Calculated properties

short-circuited CoSi<sub>2</sub>(001)/Hf<sub>0.5</sub>Zr<sub>0.5</sub>O<sub>2</sub>(001)/CoSi<sub>2</sub>(001) capacitor with a ferroelectric Pca2_1 film and Si-terminated electrodes, 8 cation planes thick, ordered alloy, fluorite-type CoSi2 strained to fit the film, abrupt single-domain model, polarization counted from cubic fluorite, with 1 O added for each outermost cation at its top interface, polarized away from the top interface, at the interface that the polarization points toward
functional: r²SCAN+rVV10
remark: not checked against measurements; the electrode is strained by up to 5.1%
distance between the film's outermost cation plane and the first electrode plane: 2.31 Å
first-layer buckling of the electrode: 0.07 Å
electrode Bader charge (half nearest the interface): 1.55 e/nm²
average Bader charge of the film's outermost O atoms: -1.49 e
maximum height of the film's O atoms above its outermost cation plane: 0.61 Å

clean β-Si<sub>3</sub>N<sub>4</sub>(0001) surface, O atom (in C5MoO5; bonded to C, and to Si of the surface; O-C 1.27 Å, O-surface Si 1.84 Å) of reacted Mo(CO)6 (split into C5MoO5 (on N and Si) and CO (on N and Si)), coverage = 0.67/nm2
functional: PBEsol ΔSCF on r²SCAN+rVV10 geometries
remark: not checked against measurements; the surface is metastable, as it has a lower form; other products may be lower
core-level O 1s binding-energy shift relative to O bonded to C in gaseous hexacarbonylmolybdenum: -1.41 eV

interstitial H near the interface of SiO2 on relaxed Si0.25Ge0.75(001), 1.5 Å deep in the amorphous SiO<sub>2</sub> measured from interface #2, number of bonds: 1 to O for charge +1 e, 1 to Si for charge -1 e
functional: TASK
remark: one site in one model; the H stays a proton, with its electrons on the stack's own atoms; the same calculation in HSE06 missed its lab check
defect transition level (+1/0) above E<sub>V</sub> of Si<sub>0.25</sub>Ge<sub>0.75</sub>: 0.06 eV

amorphous InGaZnO<sub>4</sub>, Zn atom (bonded to 4 O; 3.63 Å from the defect) at an O vacancy with one H 4.0 Å away (charge -1; as H on metal; the missing O was bonded to 1 In, 1 Ga and 1 Zn; the metals nearest to the vacant site are Ga at 1.4 Å, In at 1.7 Å, Zn at 2.2 Å, Zn at 3.3 Å and In at 3.5 Å)
functional: DFT-r2SCAN
remark: not checked against measurements; a learned potential made the glass; metals trap two of the electrons, and in HSE06 such forms are almost never as stable as charge +1; without the cell's charged background, about 0.2 eV higher per unit of positive charge; with the core hole its sign may differ
initial-state Zn 1s core-level binding energy shift relative to the Zn average in the defect-free film: -0.24 eV
Zn 1s binding energy shift in the initial-state approximation, relative to the same atom without the defect: 0.09 eV

*MoNI<sub>3</sub> + *H → *MoNI<sub>2</sub> + *HI over Mo/N-terminated β-phase Mo<sub>2</sub>N(001)
functional: harmonic transition-state theory on r²SCAN+rVV10//rev-vdW-DF2
remark: the same calculation in rev-vdW-DF2 missed its lab check on barriers; the program warned about an electronic state; the barrier may be far too high, as the path may not begin at the reactant's lowest pose; the path's real top is probably higher; probably too high; only an estimate, as no saddle converged
log10 of the forward rate constant in site⁻¹ s⁻¹ at 200 °C and unit coverages: -11.7
log10 of the forward rate constant in site⁻¹ s⁻¹ at 300 °C and unit coverages: -7.2
log10 of the forward rate constant in site⁻¹ s⁻¹ at 400 °C and unit coverages: -4.1
base-10 logarithm of the per-site reverse rate constant in s⁻¹ at 300 °C and unit coverages: 10.1

hydroxylated hexagonal La2O3(0001), with 10.0 OH per nm², reaction O-Ta(NtBu)(NEt2)2* + H2O → O-Ta(NtBu)(NEt2)(OH)* + HNEt2 (co-reactant's ligand exchange; following O-H* + Ta(NtBu)(NEt2)3 → O-Ta(NtBu)(NEt2)2* + HNEt2; the grafted Ta is bonded to one O and one OH of the surface), 1.20 nm² cell
functional: transition-state theory on RPBE//r²SCAN+rVV10
remark: r2SCAN+rVV10 missed its lab check on barriers; the barrier may be largely the molecule's release from another site
base-10 logarithm of the rate constant (s⁻¹) at 100 °C, with the adsorbed state as the initial state: 8.1

H-transfer step from adsorbed CH<sub>2</sub>CHC to the Ir(100) surface, CH<sub>2</sub>CHC* → CHCHC* + H*
functional: RPBE//rev-vdW-DF2
remark: not checked against measurements
reaction energy with each species adsorbed separately: -0.09 eV

P63mc 4H-SiC with 2.78% S occupancy of the C sublattice (1.3×10²¹ cm⁻³), periodic array of neutral dopants, hexagonal site beside 4 Si, at the undoped r2SCAN lattice, site symmetry m, no SOC
functional: LAK on r²SCAN geometries
remark: not checked against measurements; another form is close in energy, and other methods may prefer it
theoretical mean energy of the in-gap dopant band (VBM = 0): 2.20 eV
theoretical minimum energy E<sub>min</sub> of the impurity-derived gap states (vs. VBM): 1.93 eV
theoretical upper edge of the in-gap impurity band relative to the VBM: 2.42 eV
filling fraction of the dopant-induced band in the gap: 100 %
S character of the in-gap impurity band: 3 %
degree of localisation of the in-gap impurity band on the atoms neighbouring S: 24 %

amorphous In-Ga-Zn oxide (In:Ga:Zn = 1:4:1), O atom (bonded to 2 Ga and 1 Zn at 1.84 to 1.97 Å), defect-free, quenched sample 8
functional: LAK on r²SCAN geometries
remark: such values missed their lab check; a learned potential made the glass; the sign means little, as η is near 1
C_Q(¹⁷O): -4.61 MHz

gallium monoarsenide (GaAs) [F-43m], zinc on the gallium sublattice at the Ga core of an undissociated 60° perfect dislocation, Burgers vector 1/2⟨110⟩, line along ⟨110⟩, glide plane (111), core structure: glide set, with a 5/7 ring and a single period, one defect per 16.0 Å of line
functional: dielectric-dependent r²SCAN hybrid on r²SCAN geometries
remark: the same calculation in r2SCAN missed its lab check in Si; includes the potential of a charged line, which depends on the cell
dislocation binding energy of the defect with charge -1, positive if attractive: 0.34 eV

4H-SiC [P63mc], P on C's site next to interstitial H, on the hexagonal site of C, net spin 0 μB at charge +2 and 1 μB at charge +1, in a metastable form at charge +2
functional: DFT-HSE06
remark: one charge is never the lowest (negative U); the pair isn't bound at some charges
ΔQ (+2/+1): 2.06 amu^½ Å
max. atomic displacement, +2/+1: 1.35 Å

elemental silicon-I, Sb<sub>Si</sub>-Sb<sub>Si</sub> complex, total magnetization (μB): 0 for q = +2, 1 for q = +1
functional: DFT-HSE06
remark: the pair isn't bound at some charges; depends on the cell's size
ΔQ (+2/+1): 0.39 amu^½ Å
max. atomic displacement, +2/+1: 0.02 Å

conversion of surface-bound CH<sub>3</sub>CH<sub>2</sub>I to surface-bound CH<sub>3</sub>CHI and one H adatom on Mo(110) with acac preadsorbed at an areal density of 2.3 nm⁻², 1.75 nm² cell, acac: acetylacetonate
functional: harmonic transition-state theory on r²SCAN+rVV10//rev-vdW-DF2
remark: the same calculation in rev-vdW-DF2 missed its lab check on clean surfaces' barriers; an adsorbed state may be short-lived; the layer has a lower arrangement that the search missed
base-10 logarithm of the per-site reverse rate constant in s⁻¹ at 300 °C and unit coverages: 3.6

reactant complex of the gas-phase abstraction Rh(EtCp)(CO)2 + NH2 → Rh(cyclo[C(CH2CH2)CHCHCHCH])(CO)2 + NH3, in the doublet electronic state
functional: ωB97M-V//ωB97X-D3(BJ)
remark: not checked against measurements
enthalpy change from the free reactants at 298 K: -10.2 kJ mol⁻¹

vanadium trialuminide (VAl<sub>3</sub>) [I4/mmm], (101) face, D0_22 structure, 17.0 Å slab relaxed in a 1×1 surface cell, cleaved between planes 0.85 Å apart, Al-terminated on both sides, one face, outermost Al atom
functional: DFT-r2SCAN
remark: r2SCAN probably overstates the clean faces' magnetism
shortest Al-Al interatomic distance: 2.691 Å
on-site magnetic moment (lower of 2 distinct values): 0.04 μ_B
atomic magnetic moment, the higher of its 2 distinct values: 0.07 μ_B
minimum Al-V distance: 2.618 Å

monoclinic zirconium(IV) oxide, Si<sub>Zr</sub>-Sr<sub>Zr</sub> complex, charge -1, spin 1/2, about C1 symmetry, nucleus: Sr with 8 O at 2.27 to 3.05 Å, part of the defect, 4.59 Å from the atom with the most spin
functional: r²SCAN on HSE06 geometries
remark: this charge is never the stable one; the isotropic part lacks core polarization
isotropic hyperfine interaction constant A<sub>iso</sub> for ⁸⁷Sr: -5.09 MHz
axial part (A∥ − A<sub>iso</sub>)/2 of the ⁸⁷Sr hyperfine interaction: -1.50 MHz

amorphous In-Ga-Zn oxide (In:Ga:Zn = 2:3:1), O atom (bonded to 1 In, 2 Ga and 1 Zn; 2.51 Å from the defect) at an O vacancy holding one H (charge -1; as H on metal; the missing O was bonded to 2 In, 1 Ga and 1 Zn; nearest metals In at 1.7 Å, Zn at 2.2 Å, Ga at 2.3 Å, In at 3.1 Å and Ga at 3.4 Å)
functional: DFT-r2SCAN
remark: such values missed their lab check; a learned potential made the glass; it may ionize in a larger cell; metals trap two of the electrons, and in HSE06 such forms are almost never as stable as charge +1
C_Q(¹⁷O): 2.18 MHz
asymmetry η<sub>Q</sub> of the quadrupole coupling tensor: 0.86

S-decorated V_N near the interface between SiO<sub>2</sub> and the polar GaN surfaces, 1.3 Å from the SiO<sub>2</sub>/Ga-face GaN(0001) interface (interface 1), on the GaN side
functional: HISS
remark: one site in one model; shallow levels aren't counted; the defect moves or rebonds away from this site
thermodynamically stable charge state for E<sub>F</sub> at the GaN valence band maximum: 1 e
thermodynamically stable charge state at E<sub>F</sub> = E<sub>CBM</sub> in GaN: -1 e

ordered Mg<sub>0.25</sub>Zn<sub>0.75</sub>Se [P-43m], Cu<sub>i</sub>, alloy with an ordered atomic arrangement
functional: DD-RSH-CAM
remark: a lower state may be missing; this method missed its lab check
highest thermodynamically stable charge state: 1 e
lowest thermodynamically stable charge state: 0.00 e

copper (Cu) [Fm-3m], Rh impurity
functional: optB86b-vdW on r²SCAN geometries
remark: the same calculation in r2SCAN missed its lab check on differences between solutes
equilibrium activation energy for diffusion by the vacancy mechanism, relative to its most stable site: 2.32 eV

palladium (Pd) [Fm-3m], interstitial He diffusion, rate-limiting transition state for 3D diffusion, He adjacent to 4 Pd
functional: DFT-r2SCAN
remark: run without spin, though r2SCAN would give the crystal moments
q<sub>Bader</sub>(He): -0.07 e
He Bader volume: 3.7 Å3

gaseous Fe(CO)3(PF3)⁺, doublet, cation of: tricarbonyl(trifluorophosphine)iron
functional: B2GP-PLYP-D3(BJ)//ωB97X-D3(BJ)
remark: a ground state's spin is unsure
E<sub>elec</sub>(S = 3/2) − E<sub>elec</sub>(S = 1/2): 0.33 eV

gaseous Se(OMe)2, name: dimethoxoselenium
functional: binary-encounter-Bethe (BEB) theory on G0W0 levels//ωB97X-D3(BJ)
remark: not checked against measurements
total electron impact ionisation cross-section at 70 eV: 13.6 Å²
total electron impact ionisation cross-section at 100 eV: 13.4 Å²
total electron impact ionisation cross-section at 200 eV: 10.8 Å²
total electron impact ionisation cross-section at 500 eV: 6.39 Å²
total electron impact ionisation cross-section at 1000 eV: 3.89 Å²

(0001)-oriented LaF<sub>3</sub> surface, ligand transfer F* + HI → I* + HF, which hands I to a top La atom (originally bonded to 9 F), surface unit cell of 1.33 nm²
functional: RPBE//r²SCAN+rVV10
remark: r2SCAN+rVV10 missed its lab check on barriers; a higher saddle may lie on the way; a lower path may exist; a more strongly bound state lies off this path; other bonds change too; the saddle may be that of another motion
largest cumulative energy rise from any state to a later one on the reaction and desorption pathway: 0.30 eV